| compound | system | theory | calculated minimum direct band gap [eV] | measured |
|---|---|---|---|---|
| laurite (ruthenium disulfide) | uniaxial strain ε = -4.5% along [111] | GW (G0W0 from PBE) | 0.811 | unstrained RuS2 (Pa-3): smallest direct gap = 1.85 eV |